Computed values

## alpha-cristobalite SiO$_2$ (101) surface carrying 4.9 × 10¹⁴ single silanols/cm², band of the torsion of OH bonded to Si (one mode per cell) at the reacting site after the step O-H* + HfCl4 → O-HfCl3* + HCl, cell area 1.6 nm²
r2SCAN+rVV10 results
remark: not checked against measurements; the product may have lower forms
infrared intensity (per cell, field normal to the surface): 3.5 km/mol

## amorphous InGaZnO4 of low density (5.24 g/cm³), O atom (of a hydroxyl; neighbours Zn at 2.03 Å (which has 5 O), In at 2.14 Å (3 O); H at 0.977 Å; 0.98 Å from the defect) at interstitial H (charge -1; as a hydroxyl; nearest metals Zn at 2.5 Å, Ga at 2.5 Å, In at 2.6 Å, In at 2.7 Å and Zn at 3.0 Å)
r2SCAN results
remark: not checked against measurements; a learned potential made the glass; metals trap two of the electrons, and in HSE06 such forms are almost never as stable as charge +1; includes a lasting rearrangement of the glass; without the cell's charged background, about 0.2 eV higher per unit of positive charge; with the core hole its sign may differ
initial-state O 1s binding-energy shift (relative to its element's mean in the defect-free film): 0.20 eV
initial-state O 1s binding-energy shift (relative to the same atom without the defect): 0.41 eV